Crystal; Case; Method; Displacement of N along the outward surface normal after 5.82 fs [Å]; Displacement of N along the outward surface normal after 12.54 fs [Å]; Displacement of N along the outward surface normal after 19.73 fs [Å]; Displacement of N along the outward surface normal after 31.34 fs [Å]; Displacement of N along the outward surface normal after 45.14 fs [Å]; Displacement of N along the outward surface normal after 60.3 fs [Å]
pristine Cu(111) after an uptake of 18.2 N atoms nm⁻²; recoil ejection of N from the surface, outermost surface N, 4-fold coordinated to Cu, one run after a 6.513 eV kick straight out along the normal, lateral cell area 0.66 nm², 0 K; r2SCAN molecular dynamics; 0.54; 1.07; 1.50; 2.02; 2.53; 3.03